DFT results

Crystal & Symmetry & Theory & Remark & Result \\
\hline
MgEr & Pm-3m, cubic & r2SCAN & metallic, and in good metals electrons carry most of the heat & B/G ratio 1.78; longitudinal speed of sound 3.67 km/s; speed of sound (transverse waves) 2.08 km/s; v$_m$ 2.32 km/s; Debye temperature T$_D$ 231 K; minimum lattice contribution to the thermal conductivity 0.49 W m⁻¹ K⁻¹ \\
GaYLa$_2$N & P4/mmm, tetragonal & r2SCAN & - & La 5d orbital occupancy per atom 1.9; centroid of the occupied La 5d PDOS (E$_F$ = 0) -1.89 eV; La 4f orbital occupancy per atom 0.2; centroid of the occupied La 4f PDOS (E$_F$ = 0) -2.09 eV; Y 4d orbital occupancy per atom 1.7; centroid of the occupied Y 4d PDOS (E$_F$ = 0) -1.85 eV \\
Ba2AuAl & R3m & r2SCAN+rVV10 & - & reflectance at 450 nm 50 %; reflectance at 550 nm 56 %; reflectance at 633 nm 62 %; reflectance at 650 nm 62 % \\
C$_{10}$H$_{10}$Cl$_6$OZr & P-1, triclinic & r2SCAN+rVV10 & - & electron DOS mass m$_{de}$ 9.5 m_0; effective density of states at the conduction band edge at 300 K 7.3e+20 per cm³; energy distance from the lowest conduction band to the next 0.00 eV; density of states effective mass of holes 15 m_0; effective density of states in the valence band at 300 K 1.5e+21 per cm³; energy offset between the first and second valence bands 0.06 eV \\
Ga$_3$La$_2$Ge & Pmm2, orthorhombic & r2SCAN & - & mean Bader basin volume V$_{Bader}$ of La 24.1 Å3; mean Bader basin volume V$_{Bader}$ of Ga 22.4 Å3; mean Bader basin volume V$_{Bader}$ of Ge 25.5 Å3 \\
Ca2Zn3Al & Cm & r2SCAN & - & imaginary part of the dielectric constant due to interband transitions at 0.5 eV 58; imaginary part of the dielectric constant due to interband transitions at 0.75 eV 49; imaginary part of the dielectric constant due to interband transitions at 1 eV 43; imaginary part of the dielectric constant due to interband transitions at 1.25 eV 30; imaginary part of the dielectric constant due to interband transitions at 1.5 eV 28; imaginary part of the dielectric constant due to interband transitions at 2 eV 23 \\
BiSrSb & P2$_1$/m, monoclinic & r2SCAN+rVV10 & - & partial DOS of Sr 4d states at E$_F$ per eV and Sr atom 0.070; partial DOS of Bi 6s states at E$_F$ per eV and Bi atom 0.025; partial DOS of Bi 6p states at E$_F$ per eV and Bi atom 0.19; partial DOS of Sb 5s states at E$_F$ per eV and Sb atom 0.009; partial DOS of Sb 5p states at E$_F$ per eV and Sb atom 0.17 \\
LaBS3 & C2/m & r2SCAN & - & bulk elastic modulus 64 GPa \\
CuScSnTe3 & Pnma & r2SCAN+rVV10 & - & V$_{zz}$(Cu) -1.35 ×10²¹ V/m²; EFG asymmetry (Cu) 0.87; abs(C$_Q$) for Cu 7.19 MHz; highest NQR transition frequency for Cu 4.02 MHz; V$_{zz}$(Sc) -1.02 ×10²¹ V/m²; EFG asymmetry (Sc) 0.68 \\
Cs2CoCl4 & Pnma & r2SCAN+U+rVV10 & - & B/G ratio 2.11; longitudinal speed of sound 2.78 km/s; speed of sound (transverse waves) 1.50 km/s; v$_m$ 1.67 km/s; Debye temperature T$_D$ 156 K; minimum lattice contribution to the thermal conductivity 0.32 W m⁻¹ K⁻¹ \\
SnPdAu$_2$ & F-43m, cubic & r2SCAN & - & Bader partial charge averaged over Au sites -0.30 e; Bader partial charge averaged over Pd sites -0.20 e; Bader partial charge averaged over Sn sites 0.80 e \\
Zr4Zn2C & Fd-3m & r2SCAN & - & closest Zr–C contact distance 2.33 angstrom; closest Zr–Zn contact distance 2.75 angstrom \\